Computed values

Task: estimate the ωB97X-D3(BJ) result for the gas-phase addition RuO4 + GeH4 → RuO2(GeH3O)(OH).
Answer: H-Ge distance (broken bond, in the product) 3.92 Å, H-Ge Mayer bond order (broken bond, in the product) 0.00, H-O distance (new bond in the product) 0.97 Å, H-O Mayer bond order (new bond in the product) 0.93, Ge-O distance (new bond in the product) 1.80 Å and Ge-O Mayer bond order (new bond in the product) 0.87

Q: What does r2SCAN+rVV10 give for near-interfacial V_O in an amorphous Al$_{2}$O$_{3}$/SiO$_{2}$ bilayer, both layers amorphous (6.1 Å into the amorphous SiO2 from interface 1, total charge 0, reaction: among the atoms of Si-Si + a free H atom, a step that forms Si-H) (remark: one path at one site in one model; may include a change elsewhere in the stack; the start is hardly a minimum; not checked against measurements)?
A: The reaction energy (final less initial state) is -3.40 eV.

Q: What does DFT (PBEsol) give for a 2-atom Zn cluster on bare β-Mo2N(001) (lowest heaped or upright form)?
A: The shortest Zn-Zn distance within the cluster is 2.52 Å, the shortest distance to a surface Mo atom is 2.66 Å, the net Bader charge on the cluster is -0.10 e, the net Hirshfeld spin moment on the cluster is 0.0 μB and the adhesion energy against the free cluster frozen in this shape (positive if bound) is 2.19 eV.

Q: What does r2SCAN with semicore states give for an O atom (bonded to 1 In, 2 Ga and 1 Zn at 1.90 to 2.18 Å) in amorphous phase of In-Ga-Zn-O with 1:3:6 cation stoichiometry (pristine structure from quench run 5) (remark: such values missed their lab check; a learned potential made the glass)?
A: The quadrupole coupling C_Q of ¹⁷O is -1.92 MHz.

Q: What does optB86b-vdW on r2SCAN geometries give for a Si atom occupying an Al lattice site in Ta$_{2}$AlC (P6$_{3}$/mmc, No. 194) (remark: not checked against measurements)?
A: The solution energy (against bulk Si and bulk Al) is 0.18 eV.

Q: What does r2SCAN+rVV10 + harmonic transition-state theory on rescaled r2SCAN geometries and vibrations give for S interstitial migration in titanium disilicide (Fddd, No. 70) (in its stable configuration S displaces one Si atom and occupies its site, shortest axis a, longest axis c, slowest diffusion, along [100]) (remark: not checked against measurements; the lowest interstitial has a host atom off its site, which may take a high barrier to reach; most of the impurity would be trapped at vacancies, so a measured diffusivity would be lower)?
A: The log10 of the diffusivity in m²/s (800 °C) is -13.1 and the log10 of the diffusion prefactor D0 in m²/s (400 °C) is -7.4.

Task: estimate the PBE0-D3(BJ)//ωB97X-D3(BJ) result for the unimolecular gas-phase decomposition of MgH(NiPr$_{2}$) to MgH + NiPr$_{2}$ (remark: not checked against measurements).
Answer: bond dissociation energy at 0 K 2.90 eV

Q: What does r2SCAN meta-GGA give for an O vacancy with added H near the interface of Al2O3 on Al0.25Ga0.75N(0001) (0.8 Å into the amorphous Al2O3 from interface 1, the Ga face, (0001), of Al0.25Ga0.75N against Al2O3) (remark: one site in one model; a nearby site is lower; a lower state of another sort isn't counted; a lower structure may be missing; not checked against measurements)?
A: The passivation reaction energy (negative if exothermic) exchanging atoms with H2 molecules (Fermi level at mid-gap of Al0.25Ga0.75N) is -0.89 eV.